Computed values

We ran r2SCAN meta-GGA on Y2Ag3Zn (space group No. 69) and found that its shortest Ag–Zn bond length is 2.61 angstrom and its shortest Y–Ag bond length is 3.16 angstrom.